Simulation summary

Gd2CI [P63/mmc] by r2SCAN -> density 7.98 g/cm³, energy above competing phases -65 meV/atom, cohesive energy 5.13 eV/atom, states at Fermi level 0.26 per eV per atom